First-principles data

1. 4H-SiC, substitutional vanadium on the Si site adjacent to substitutional P on the C site, 4H polytype, charge +1, Cs but nearly C3v symmetry, atom: the defect's P, with 3 Si and 1 V as neighbours: PBEsol at r²SCAN's lattice single-atom (Einstein) wavenumber (stiffest axis, with all other atoms held) 432 cm-1
2. hexagonal BN, nearest-neighbor Si(B)–O(N) pair, at the measured lattice, charge -2, C1 symmetry, atom: the defect's O, with 2 B as neighbours: RPBE single-atom (Einstein) wavenumber (stiffest axis, with all other atoms held) 847 cm-1
3. ferroelectric orthorhombic HfO2, nearest-neighbor Si(Hf)–C(O) pair, charge +4, at a 4-fold site of O, C1 symmetry, atom: the defect's Si, with 4 O, 1 C and 1 Hf as neighbours: r2SCAN meta-GGA single-atom (Einstein) wavenumber (stiffest axis, with all other atoms held) 684 cm-1, single-atom (Einstein) wavenumber (middle axis, with all other atoms held) 624 cm-1, single-atom (Einstein) wavenumber (softest axis, with all other atoms held) 436 cm-1